Calculated properties

## amorphous InGaZnO4, O atom (bonded to 1 Ga and 3 Zn; 3.71 Å from the defect) at interstitial H (charge +1; as a hydroxyl; nearest metals Zn at 2.3 Å, Ga at 2.5 Å, Zn at 2.6 Å, Ga at 2.7 Å and Zn at 3.4 Å)
HSE06 on r²SCAN geometries results
remark: such values missed their lab check; a learned potential made the glass
¹⁷O quadrupolar coupling constant C_Q: -2.57 MHz

## amorphous indium gallium zinc oxide with an atomic ratio of In:Ga:Zn = 2:1:1, O atom (bonded to 1 In, 1 Ga and 2 Zn; 2.85 Å from the defect) at an O vacancy holding two H (charge +2; as one H on metal and a hydroxyl; the missing O was bonded to 2 In and 2 Zn; nearest metals Zn at 1.9 Å, In at 2.2 Å, In at 2.2 Å, Zn at 2.6 Å and Zn at 3.5 Å)
LAK on r²SCAN geometries results
remark: such values missed their lab check; a learned potential made the glass
¹⁷O quadrupolar coupling constant C_Q: -2.25 MHz

## amorphous indium gallium zinc oxide with an atomic ratio of In:Ga:Zn = 1:3:6, O atom (bonded to 1 Ga and 3 Zn; 3.28 Å from the defect) at interstitial H (charge -1; as a hydroxyl; nearest metals Zn at 2.4 Å, Zn at 2.5 Å, Ga at 2.8 Å, Ga at 2.9 Å and Zn at 2.9 Å)
LAK on r²SCAN geometries results
remark: such values missed their lab check; a learned potential made the glass; it may ionize in a larger cell; metals trap two of the electrons, and in HSE06 such forms are almost never as stable as charge +1
¹⁷O quadrupolar coupling constant C_Q: 2.36 MHz

## amorphous oxide of In and Ga in the atomic ratio 1:5, O atom (bonded to 1 In and 2 Ga; 3.13 Å from the defect) at interstitial H (charge +1; as a hydroxyl; nearest metals Ga at 2.3 Å, Ga at 2.4 Å, Ga at 2.5 Å, In at 3.1 Å and In at 3.2 Å)
LAK on r²SCAN geometries results
remark: such values missed their lab check; a learned potential made the glass
¹⁷O quadrupolar coupling constant C_Q: 5.41 MHz

## amorphous In-Ga oxide (In:Ga = 1:1), O atom (bonded to 2 In and 2 Ga at 1.91 to 2.29 Å), defect-free, quenched sample 1
r²SCAN with semicore states results
remark: such values missed their lab check; a learned potential made the glass
¹⁷O quadrupolar coupling constant C_Q: -2.71 MHz

## amorphous indium gallium zinc oxide with an atomic ratio of In:Ga:Zn = 4:2:3, O atom (bonded to 3 In and 1 Ga; 3.55 Å from the defect) at interstitial H (charge -1; as H on metal; nearest metals In at 1.7 Å, In at 2.1 Å, Zn at 2.9 Å, Ga at 3.0 Å and In at 3.1 Å)
HSE06 on r²SCAN geometries results
remark: such values missed their lab check; a learned potential made the glass; usually not the lowest form at this charge
¹⁷O quadrupolar coupling constant C_Q: 1.54 MHz

## amorphous indium gallium zinc oxide with an atomic ratio of In:Ga:Zn = 2:1:2, O atom (bonded to 2 In, 1 Ga and 1 Zn; 3.87 Å from the defect) at interstitial H (charge -1; as H on metal; nearest metals Ga at 1.6 Å, Ga at 2.1 Å, Zn at 2.9 Å, Ga at 3.2 Å and Ga at 3.2 Å)
HSE06 on r²SCAN geometries results
remark: such values missed their lab check; a learned potential made the glass; usually not the lowest form at this charge; the sign means little, as η is near 1
¹⁷O quadrupolar coupling constant C_Q: 3.03 MHz

## amorphous indium gallium zinc oxide with an atomic ratio of In:Ga:Zn = 3:1:1, O atom (bonded to 1 In and 2 Ga at 1.88 to 2.05 Å), defect-free, quenched sample 1
r²SCAN with semicore states results
remark: such values missed their lab check; a learned potential made the glass
¹⁷O quadrupolar coupling constant C_Q: 3.33 MHz